{"formula": "La2ZnO4", "sg": "Pnma", "case": "(001) surface", "xc": "r²SCAN", "surface energy [J/m2]": 0.92}
{"formula": "Ni7Pt", "sg": "Fm-3m", "case": "(110) surface", "xc": "r²SCAN", "surface energy [J/m2]": 2.37}
{"formula": "Sc₂NiAs", "sg": "P2₁/m", "case": "(012) surface plane, treated as non-magnetic", "xc": "GGA-PBEsol", "surface energy [J/m2]": 1.22}
{"formula": "Ge4Te3Se", "sg": "R3m", "case": "(21-31) surface", "xc": "r²SCAN+rVV10", "surface energy [J/m2]": 0.44}
{"formula": "Sc2WC2", "sg": "C2/c", "case": "(010) surface", "xc": "r²SCAN", "surface energy [J/m2]": 2.04}
{"formula": "SrAu3In3", "sg": "Pmmn", "case": "(120) surface", "xc": "r²SCAN", "surface energy [J/m2]": 0.72}
{"formula": "Ti10Ge3As3", "sg": "P-62m", "case": "(11-22) surface", "xc": "r²SCAN", "surface energy [J/m2]": 1.73}
{"formula": "V₂NiGa", "sg": "Immm", "case": "(001) surface plane", "xc": "r²SCAN", "surface energy [J/m2]": 2.50}
{"formula": "La₃AlO", "sg": "Pm3̄m", "case": "(111) surface plane", "xc": "r²SCAN", "surface energy [J/m2]": 1.05}
{"formula": "TiWRe", "sg": "P4mm", "case": "(110) surface", "xc": "r²SCAN", "surface energy [J/m2]": 3.19}
{"formula": "HfN", "sg": "P63/mmc", "case": "(10-10) surface", "xc": "r²SCAN", "surface energy [J/m2]": 2.15}
{"formula": "Ag₂Cu₂O₃", "sg": "I4₁/amd", "case": "(213) surface plane", "xc": "r²SCAN", "remark": "may be polar", "surface energy [J/m2]": 0.99}
{"formula": "CsZnI3", "sg": "Cmc21", "case": "(111) surface", "xc": "r²SCAN+rVV10", "surface energy [J/m2]": 0.22}
{"formula": "SrCaPrSbO₆", "sg": "P1̄", "case": "(11̄0) surface plane", "xc": "r²SCAN", "surface energy [J/m2]": 1.15}
{"formula": "Sr₂Pd₃Bi₅", "sg": "Ibam", "case": "(101) surface plane", "xc": "r²SCAN+rVV10", "surface energy [J/m2]": 0.53}
{"formula": "Mg₃Ag₂Ga₉", "sg": "Immm", "case": "(100) surface plane", "xc": "r²SCAN", "surface energy [J/m2]": 0.72}
{"formula": "LiRhHfO4", "sg": "Imma", "case": "(103) surface", "xc": "r²SCAN", "remark": "may be polar", "surface energy [J/m2]": 1.51}
{"formula": "ScNi₃Zn₉", "sg": "C2/m", "case": "(021) surface plane, treated as non-magnetic", "xc": "r²SCAN", "surface energy [J/m2]": 1.38}
{"formula": "HfGeTe₃", "sg": "Pnma", "case": "(103) surface plane", "xc": "r²SCAN+D4", "surface energy [J/m2]": 0.16}
{"formula": "MgHgTe2", "sg": "R3m", "case": "(10-14) surface", "xc": "r²SCAN+rVV10", "surface energy [J/m2]": 0.40}
{"formula": "Ta₂NbB₂", "sg": "P4/mbm", "case": "(100) surface plane", "xc": "r²SCAN", "surface energy [J/m2]": 3.41}
{"formula": "Y₄RuCd", "sg": "F4̄3m", "case": "(331) surface plane", "xc": "r²SCAN", "surface energy [J/m2]": 1.14}
{"formula": "hcp hafnium", "case": "(112̄3) surface plane", "xc": "r²SCAN", "surface energy [J/m2]": 2.20}
{"formula": "RbSmSe₄", "sg": "P4/nbm", "case": "(110) surface plane", "xc": "r²SCAN+rVV10", "surface energy [J/m2]": 0.60}